Computed values

Formula; Space group; Functional; Formation energy [eV per atom]
TaNb2B4; Immm; r²SCAN; -0.82
hexagonal Gd6FeBi2; P-62m, No. 189; r²SCAN; -0.55